Simulation summary

a bilayer of WSSe (S-W-Se from the bottom) on MoSe2 sliding from AbA BcB to AbA CaC stacking, sites lettered from the bottom, anions in capitals, strained to a common lattice
functional: LDA
remark: not checked against measurements
lattice constant: 3.216 Å
change in the electrostatic potential step (vacuum above minus below): 166.2 mV
switchable 2D polarization (half the magnitude of the change in the vertical dipole per area): 0.736 pC/m
sliding barrier (out of AbA BcB stacking): 23.55 meV per unit cell
sliding barrier per area (out of AbA BcB stacking): 2.630 meV/Å²
sliding barrier (out of AbA CaC stacking): 15.84 meV per unit cell

cubic Ir (space group Fm-3m), free-standing (100) nanofilm (thickness 0.39 nm), 2 atomic layers, 300 K, current along [011]
functional: RPBE on rescaled r2SCAN geometries
remark: not checked against measurements; the relaxation wasn't fully converged; functionals differ widely on its moments
ballistic conductance per width (Fermi level shifted by -0.2 eV): 11.9 G₀/nm
ballistic conductance per width (Fermi level shifted by -0.1 eV): 11.8 G₀/nm
ballistic conductance per width (Fermi level shifted by +0.1 eV): 10.3 G₀/nm
ballistic conductance per width (Fermi level shifted by +0.2 eV): 10.2 G₀/nm

gas-phase reaction SiHCl3 + NH3 → SiCl3(NH2) + H2
functional: r2SCAN-D4//PBE0-D3(BJ)
remark: not checked against measurements; the barrier from the reactants' complex may be much higher
activation enthalpy at 298 K (one step, from separated reactants): 137.1 kJ/mol

elementary step CH3CH(CH3)O* + * → CH3C(CH3)O* + H* on C54-TiSi2(111) with Si termination
functional: optB88-vdW//rev-vdW-DF2
remark: not checked against measurements
reaction energy (each species adsorbed separately): 0.47 eV